DD-PBE0 predicts that oxygen vacancy, low-density amorphous InGaZnO4, 4.75 g/cc (remark: a learned potential made the glass; not checked against measurements) has a standard deviation over sites of the transition level (+2/0) of 0.46 eV, a standard deviation over sites of the transition level (+2/0, after any downhill hop at each charge) of 0.32 eV and a standard deviation over sites of the transition level (+2/0, with both charges kept at one site) of 0.40 eV.